Computed values

compound, symmetry, system, method, remark, result
Al3GaIn2As4Sb2, Cm, -, DFT (PBEsol), -, calculated energy band gap 0.00 eV
SnHgCuAgS4, I-4, -, DFT (PBEsol), -, V/N 22.3 Å3/atom
In2LaRbI6, R3, -, r2SCAN+SOC, -, calculated energy band gap 2.31 eV
AlCu2Mo, P4/mmm, -, DFT (PBEsol), -, calculated energy band gap 0.00 eV
"iron(II,III) sulfide (Fe3S4)", Fd-3m, -, PBEsol+SOC, doubtful, net magnetization 0.26 μ_B/atom
MgHgS2, R3m, at 1 GPa, hybrid DFT (HSE06), -, calculated lowest direct band-gap energy E_dir 1.693 eV
Cs2MgH4, I4/mmm, -, DFT (PBEsol), -, lowest optical phonon frequency at Γ (imaginary shown as negative) 62.44 1/cm; direction-averaged optical dielectric constant 3.846; isotropically averaged refractive index n(λ → ∞) 1.961; birefringence (n_e − n_o) -0.072
Al4NP2Sb, P3m1, on the lattice of Ga4NP2Sb, DFT (PBEsol), without LO-TO splitting, highest-frequency Γ mode without LO–TO splitting 695 1/cm
ordered In0.25Al0.75As, P3m1, -, SCAN, -, calculated lowest direct band-gap energy E_dir 1.372 eV
delafossite CuGaO2, R-3m, -, DFT (PBEsol), -, static relative permittivity 10.4
LaLuCu2O2Se2, P4mm, "-2.4% uniaxial strain along [100], other dimensions held", DFT (PBEsol), -, calculated lowest direct band-gap energy E_dir 1.108 eV
VKCl6, R-3, -, DFT (PBEsol), doubtful, electron band mass 2.75 m_e
Al2Co3Ge, Cmmm, -, DFT (r2SCAN), -, V/N 11.5 Å3/atom
Fe2KIO6, R3, -, DFT (r2SCAN), -, calculated energy band gap 2.05 eV
Ba2LaTaO6, R-3, -3% biaxial strain in the (0001) plane, DFT (PBEsol), -, "E(ε) − E(0) 18.54 meV atom⁻¹; average in-plane normal stress (+ tensile, − compressive) -5.633 GPa"
RhSb, P6_3/mmc, -, BEEF-vdW, -, lowest optical phonon frequency at Γ (imaginary shown as negative) 93.10 1/cm
TaTiSi2, Amm2, on the lattice of ZrTiSi2, hybrid DFT (HSE06), -, calculated energy band gap 0.00 eV
scandium oxysulfide (Sc2O2S), P-3m1, "under biaxial strain of +3% in the (0001) plane, other dimensions fixed", WC, -, calculated lowest direct band-gap energy E_dir 2.766 eV
bismuth disulfide (BiS2), C2/m, -, r2SCAN+D3(BJ), -, V/N 24.0 Å3/atom
cobalt orthovanadate (Co3V2O8), P-1, -, hybrid DFT (HSE06), -, calculated energy band gap 3.21 eV
Mg3CaSb2N6, P1, -, optB86b-vdW, doubtful, direction-averaged hole mass m_h (harmonic mean) 3.450 m_e
Cu2SiTe3, Imm2, -, DFT (LDA), -, V/N 25.2 Å3/atom
antiperovskite La3AlN, Pm-3m, -, DFT (r2SCAN), -, Poisson's ratio (Hill) 0.229; polycrystalline longitudinal elastic wave velocity v_l 4.767 km s⁻¹; transverse acoustic velocity v_T in polycrystalline form 2.826 km s⁻¹; Debye temperature from elastic constants 312.8 K
SnTi3, Pm-3m, (001) plane strained biaxially by -1.6%, WC, -, "mean density of states in a window of roughly ±0.2 eV centred on E_F 1.408 states/eV per atom; ⟨v_F⟩ 2.011 10⁵ m/s; E(ε) − E(0) 1.362 meV atom⁻¹; average in-plane normal stress (+ tensile, − compressive) -0.804 GPa"